Formula & Space group & Case & Functional & Remark & Result \\
\hline
ZrSiO4 & I41/amd & vacancy of O next to a vacancy of Si, in its lowest form at each charge & hybrid DFT (HSE06) & not checked against measurements & relaxation volume in charge state -3 with the Fermi level at the valence band maximum 9.5 Å³; V_rel (q = -3, E_F = CBM) -3.8 Å³ \\
isolated V⁰–Sb⁰ atom pair & - & lowest-energy state found, with respect to the isolated atoms & scalar-relativistic r2SCAN & not checked against measurements; r2SCAN's free V atom has a configuration that isn't the lowest in CCSD(T) & E_int at R = 1 Å 166.3 eV; E_int at R = 1.1 Å 111.4 eV; E_int at R = 1.2 Å 73.11 eV; E_int at R = 1.3 Å 47.81 eV; E_int at R = 1.4 Å 31.13 eV; E_int at R = 1.5 Å 19.99 eV \\
β polymorph of Ga2O3 (C2/m) with 9.5×10²⁰ cerium atoms per cm³ in place of 2.5% of its gallium atoms & - & periodic supercell, dopant charge state q = 0, site next to 6 O, undoped r2SCAN cell parameters, SOC not included & LAK on r2SCAN geometries & not checked against measurements; dopant states pin the Fermi level, so the carrier count is an estimate & mean energy of the lowest majority-spin Ce f level in the conduction band (above the valence band edge) 3.81 eV; bottom of the lowest majority-spin Ce f level in the conduction band (above the valence band edge) 3.80 eV; top of the lowest majority-spin Ce f level in the conduction band (above the valence band edge) 3.81 eV; filling of the lowest majority-spin Ce f level in the conduction band 87 %; share on Ce of the lowest majority-spin Ce f level in the conduction band 98 % \\
gaseous VCl & - & name: vanadium monochloride & ωB97M-V//ωB97X-D3(BJ) & - & V 4s component of the MO hosting the attached electron after geometry relaxation of the anion 79 %; proportion of the added electron's orbital lying outside the occupied shells of the free atoms at the optimized anion geometry 14 %; rms radius of the added electron's orbital at the anion equilibrium geometry 2.5 angstrom \\
sp²-hybridized amorphous BN & - & one Ar atom, one amorphous cell, at its B9N9 ring bottleneck, nearest atom 2.13 Å from the center in the gas-free matrix, minimum penetrant–matrix distance Ar–N 2.53 Å & PBE0-D3(BJ) on r2SCAN+rVV10 geometries & not checked against measurements; the glass is a bond-switching model; bonds of the glass change & energy barrier for permeation from the gas phase to the highest saddle point on the most favourable path through the glass 1.49 eV \\
amorphous SiO2 (4.1 OH/nm²) & - & etch step (*O)3Si(OH) + HBr(g) → (*O)3SiBr + H2O(g) (HBr replacing OH), site with one Si atom initially bonded to four O atoms (1.59, 1.61, 1.64, 1.65 Å), 1.45 nm² surface cell & transition-state theory on r2SCAN+rVV10 & this method missed its lab check on barriers; a lower path may exist; one patch of a glass that a learned potential made; one site of one small amorphous model; the surface is metastable, as it has a lower form & log10(rate/s⁻¹) per free site, from the gas at 1 Torr and 25 °C -15.6; log10(rate/s⁻¹) per free site, from the gas at 1 Torr and 250 °C -7.7; log10(rate/s⁻¹) per free site, from the gas at 1 Torr and 600 °C -3.5; log10 of the rate coefficient in s⁻¹ for crossing the activation barrier from the adsorbed state, 25 °C -13.1; log10 of the rate coefficient in s⁻¹ for crossing the activation barrier from the adsorbed state, 250 °C -1.9; log10 of the rate coefficient in s⁻¹ for crossing the activation barrier from the adsorbed state, 600 °C 4.1 \\
a-Si2N2O & - & reaction Si-N + H2O → Si-OH + H-N of one molecule with one Si-N bond, one representative bond, d(Si–N) = 1.75 Å, forming ∠Si–N–Si = 90° and 151°, attacked Si bound to 4 N, leaving N to 3 Si & PBE0-D3(BJ) on r2SCAN+rVV10 geometries & barely checked against measurements; a learned potential made the glass; other bonds change too; probably about 0.2 eV too low, to judge by coupled cluster on molecules; includes the molecule's move from another atom, where it may react more easily & energy barrier relative to the most stable pre-reaction complex at the bond 2.25 eV \\
InMe3 adsorbed on hydroxylated wurtzite ZnO(0001), with 5.6 bridging OH per nm² & - & coverage 0.92 per nm², reacted: split into InC2H6 (on O) and CH3 (on Zn), 1 In-C bond opened & ωB97M-V//r2SCAN+rVV10 & not checked against measurements; the slab has an unscreened polarization field; other products may be lower & reactive adsorption energy relative to the gas-phase molecule (negative = exothermic) -2.09 eV \\
bare Mo(110) & - & reaction Me* + H* → CH4 (ligand's removal by adsorbed hydrogen; following CH4 → Me* + H*), 1.12 nm² cell & r2SCAN+rVV10 & not checked against measurements; a higher saddle may lie on the way & E_act 1.58 eV; ΔE‡_rev (adsorbed products) 0.64 eV \\
atomic H adlayer on Si-terminated hexagonal MoSi2(10-11) & - & slab area 1.07 × 10⁻¹⁴ cm² per cell & rev-vdW-DF2 & not checked against measurements & mean formation energy per adsorbate at 16.9 per nm², against H2(g) -0.21 eV; mean formation energy per adsorbate at 20.6 per nm², against H2(g) -0.11 eV \\
dissociative electron ionisation of an isolated CCl2Br molecule giving neutral CClBr, Cl⁺ and 2 outgoing electrons & - & - & r2SCAN-D4//ωB97X-D3(BJ) & not checked against measurements & minimum energy thermochemically required for the reaction at 0 K 16.12 eV \\
clean cobalt (0001) surface & - & reaction MoOCl4 → MoOCl3* + Cl* (dissociative adsorption), slab model with a 0.84 nm² lateral cell & RPBE//r2SCAN+rVV10 & r2SCAN+rVV10 missed its lab check on barriers; a lower path may exist & barrier height referenced to the adsorbed state -0.03 eV; apparent activation energy (TS relative to the separated reactants) -1.34 eV; reverse barrier height E_b,rev 0.30 eV; max(E_j − E_i) over all states i and later states j of the reaction path 0.00 eV \\
oxidation of the silicon–hydrogen bond of SiH2F-H with H2O2 in aqueous medium & - & stepwise oxidative pathway, 1 M etchant, 3 added explicit waters & ωB97M-V/SMD//B3LYP-D4 & this method missed its lab check & Gibbs free energy of association of the separated reactants into the reactant complex at 25 °C 22.8 kJ/mol; Gibbs energy change from the separated reactants to the first intermediate (adduct) at 25 °C 16.6 kJ/mol; Gibbs energy ΔG at 25 °C of transition state 2 (2 hydrogen transfers) referenced to infinitely separated reactants 48.2 kJ/mol; G_rel of intermediate 2 (adduct, 25 °C, reference: reactants at infinite separation) 39.5 kJ/mol; Gibbs energy of the third transition state relative to the separated reactants (Si-O forms, H-O forms, Si-H breaks and O-O breaks, 25 °C) 101.3 kJ/mol; ΔG(separated reactants → product complex) at 25 °C -430.9 kJ/mol \\
the reaction CCCHCC* → CHCC* + C2* on Sc/Si-terminated ScSi(010) (axes c < a < b) & - & - & harmonic transition-state theory on r2SCAN+rVV10//rev-vdW-DF2 & the same calculation in rev-vdW-DF2 missed its lab check on barriers & log10(k_f/s⁻¹) at 200 °C 1.6; log10(k_f/s⁻¹) at 300 °C 3.6; log10(k_f/s⁻¹) at 400 °C 5.0 \\
iPrNH2 adsorbed on hydroxylated α-Al2O3(0001), with 15.3 bridging OH per nm² & - & coverage 0.73 per nm², intact & ωB97M-V//r2SCAN+rVV10 & not checked against measurements & adsorbate binding energy E_b (more negative = stronger binding) -0.65 eV \\
clean (111) surface of copper & - & reaction MoCl5 → MoCl4* + Cl* at a full inhibitor layer of butylphosphonic acid (bound by BuPO3H2 → PC4H10O3* + ½ H2; 5.4 per nm²), less one molecule per cell,, cell footprint 1.48 nm², gas pressure set to 10 Pa & transition-state theory on optB88-vdW//r2SCAN+rVV10 & not checked against measurements; each molecule is taken to wait as the bound ion; from a constrained structure, not a true saddle; the inhibitors move aside, over an unknown barrier; the reference layer relaxed to a lower form; the top may be a constrained point on the way into the layer; with estimated vibrations & log10 of the reverse rate constant in s⁻¹ at 400 °C 5.2 \\
amorphous multicomponent oxide with In, Ga and Zn cations in a mole ratio of 2:1:3 & - & H atom (neighbours Zn at 1.76 Å (which has 3 O), In at 1.79 Å (4 O); nearest O at 2.65 and 2.90 Å) at an O vacancy holding one H (charge -1; as H on metal; the missing O was bonded to 2 In and 2 Zn; nearest metals Zn at 1.9 Å, In at 1.9 Å, Zn at 2.3 Å, In at 2.6 Å and Zn at 3.7 Å) & LAK on r2SCAN geometries & such values missed their lab check, which had only other elements; a learned potential made the glass; it may ionize in a larger cell; metals trap two of the electrons, and in HSE06 such forms are almost never as stable as charge +1 & ²H C_Q 0.066 MHz; electric field gradient asymmetry parameter 0.26 \\
TaC (tantalum carbide) & Fm-3m & mode I cleavage on (111), cleaved between atomic layers 1.29 Å apart, one surface C-terminated and the other Ta-terminated & PBEsol on rescaled r2SCAN geometries & not checked against measurements & work of cleavage into two relaxed (1×1) surfaces 9.13 J m⁻²; rigid W_sep (both faces together, unrelaxed) 10.37 J m⁻²; maximum traction under rigid separation (estimated at the r2SCAN peak-traction opening) 71.4 GPa \\
gas-phase reaction ZrCl3(OSiH3) → ZrCl3 + OSiH3 & - & - & a collision-limit estimate on CCSD(T)//PBE0-D3(BJ) & not checked against measurements & log₁₀ of the upper-bound high-pressure-limit rate coefficient in s⁻¹ at 200 °C -43.1; log₁₀ of the upper-bound high-pressure-limit rate coefficient in s⁻¹ at 300 °C -32.3; log₁₀ of the upper-bound high-pressure-limit rate coefficient in s⁻¹ at 400 °C -24.7 \\
interstitial O at the Σ11 symmetric tilt grain boundary (113)[1-10] in CoSi2 with the fluorite (CaF2) structure & - & preferred segregation site, areal solute density 1/0.94 nm⁻² & DFT (r2SCAN) & - & shortest O–Si interatomic distance involving the solute 1.69 angstrom; shortest O–Co interatomic distance involving the solute 1.92 angstrom; Bader charge of the O solute -1.64 e; O solute Voronoi volume 11.8 Å³ \\
CH3C(CH2)N adsorbed on the (111) facet of NiSi2 with Si as the terminating layer & - & - & rev-vdW-DF2 & - & nearest surface Si distance from adsorbate C 1.95 angstrom; nearest surface Si distance from adsorbate N 1.76 angstrom; nearest surface Ni distance from adsorbate N 2.02 angstrom; d_max(C-H) within the adsorbate 1.11 angstrom; longest carbon-carbon bond length in the adsorbate 1.50 angstrom; C–N bond length in the adsorbate 1.29 angstrom \\
bare buckled-dimer Si(100)-p(2×2) surface & - & band of the antisymmetric C-H stretch of CH2 bonded to C and N (the lower in wavenumber of 2 such; one mode per cell) at the reacting site after the step Hf(NEtMe)4 → Hf(NEtMe)3* + NEtMe*, computational cell 1.2 nm² in area & rev-vdW-DF2 & the product may have lower forms & average bond length for the stretching mode 1.114 angstrom \\
CsCl-type CaPd & Pm-3m & r2SCAN structure & hybrid DFT (HSE06) & - & ballistic conductance per unit area across the (001) plane 0.441 ×10¹⁵ S/m²; ballistic conductance per unit area across the (110) plane 0.485 ×10¹⁵ S/m²; ballistic conductance per unit area across the (111) plane 0.494 ×10¹⁵ S/m² \\
amorphous Si3N4 with 4.3 NH2 and 4.3 NH per nm², carrying the product of N-H* + MoOF4 → N-MoOF3* + HF & - & reaction MoOF3* + H2 → MoHF3(OH)*, 1.16 nm² cell & r2SCAN+rVV10 & one patch of a glass that a learned potential made; the slab has a lower form & net Bader charge of the reacting Mo atom at the TS 2.77 e; net Bader charge of the reacting O atom at the TS -0.88 e \\
amorphous multicomponent oxide with In, Ga and Zn cations in a mole ratio of 2:1:1 & - & O atom (bonded to 4 In; 2.32 Å from the defect) at an O vacancy holding two H (charge +2; as one H on metal and a hydroxyl; the missing O was bonded to 3 In and 1 Zn; nearest metals Zn at 1.8 Å, In at 2.1 Å, In at 2.4 Å, In at 2.4 Å and Ga at 3.8 Å) & LAK on r2SCAN geometries & such values missed their lab check; a learned potential made the glass & ¹⁷O quadrupole coupling C_Q (eQV_zz/h) 3.68 MHz \\
isolated He⁰–Nb⁰ atom pair & - & lowest electronic state found, classical scattering, repulsive part of the potential, vs. center-of-mass energy & scalar-relativistic PBE0 & not checked against measurements & diffusion cross section at 100 eV 1.63 Å²; diffusion cross section at 300 eV 0.815 Å²; diffusion cross section at 1000 eV 0.320 Å²; diffusion cross section at 3000 eV 0.110 Å² \\
hydroxylated monoclinic ZrO2(001), with 7.5 bridging OH per nm² & - & reaction O-H* + Ti(OiPr)4 → O-Ti(OiPr)3* + iPrOH (first ligand exchange), 1.07 nm² cell & r2SCAN+rVV10 & - & ZPE contribution to the adsorption energy of the precursor state before reaction 0.00 eV; ZPE correction to the reaction energy, separated reactants → separated products 0.01 eV \\
gaseous CoCl2(tmeda) & - & name: dichloro(tetramethylethylenediamine)cobalt & binary-encounter-Bethe (BEB) theory on Hartree-Fock orbitals with an ωB97M-V threshold & not checked against measurements; Hartree-Fock's electronic state may differ from DFT's & electron-impact total ionization cross section (TICS) at 70 eV 27.6 Å²; electron-impact total ionization cross section (TICS) at 100 eV 27.3 Å²; electron-impact total ionization cross section (TICS) at 200 eV 22.3 Å²; electron-impact total ionization cross section (TICS) at 500 eV 13.5 Å²; electron-impact total ionization cross section (TICS) at 1000 eV 8.26 Å² \\
beta-ZrF4 (100) & - & ligand transfer F* + AlH(CH3)2 → H* + AlF(CH3)2, which hands H to a top Zr atom (originally bonded to 6 F), periodic surface cell, 1.54 nm² in area & ωB97M-V//r2SCAN+rVV10 & not checked against measurements & initial-state adsorption energy E_ads (negative values indicate binding) -1.75 eV; E_rxn, isolated reactants to isolated products 0.47 eV; reaction energy from the separated reactants to the adsorbed products, before desorption -1.57 eV; energy to desorb the gaseous product 2.04 eV \\
bare Pt(111) following bromine adsorption, 7.5 × 10¹⁴ cm⁻² Br added & - & reaction HBr(g) → Br(surface) + 1/2 H2(g), periodic surface cell, 0.80 nm² in area & RPBE//r2SCAN+rVV10 & r2SCAN+rVV10 missed its lab check; a rebuilt layer, which a real surface needn't reach; r2SCAN+rVV10's magnetism here may be an artefact & mean ΔE_rxn from zero up to this coverage -0.27 eV \\
Ir/InAs(110) (single adatom, bare surface) & - & - & r2SCAN+rVV10 & this method missed its lab check on barriers; the adatom is metastable, as it's lower once it enters or rearranges the surface; it may sink or react before it hops; it lies within the top layers, so is no ordinary adatom & hopping diffusion barrier along the second easiest direction 1.753 eV \\
amorphous In-Ga-Zn oxide (In:Ga:Zn = 1:3:2) & - & O atom (bonded to 3 Ga; 3.70 Å from the defect) at interstitial H (charge -1; as a hydroxyl; nearest metals Ga at 2.5 Å, Zn at 2.5 Å, Ga at 2.6 Å, In at 3.0 Å and Zn at 3.4 Å) & HSE06 on r2SCAN geometries & such values missed their lab check; a learned potential made the glass; metals trap two of the electrons, and in HSE06 such forms are almost never as stable as charge +1 & ¹⁷O quadrupole coupling C_Q (eQV_zz/h) 6.41 MHz \\